Simulation summary

1. Au2NaO4Pt in #12: r2SCAN ρ 9.95 g/cc, energy relative to the most stable decomposition products 25 meV per atom, electronic density of states at the Fermi level N(EF) 0.37 per eV per atom